Calculated properties

BiSbTe₃ (Cm); PBE+D3(BJ); lattice parameter a: 15.37 angstrom; b-axis lattice constant: 4.278 angstrom; cell parameter along the c axis: 9.682 angstrom; density: 7.461 g cm⁻³; mean NN distance: 2.943 angstrom; lattice angle β of the conventional cell: 94.13 degrees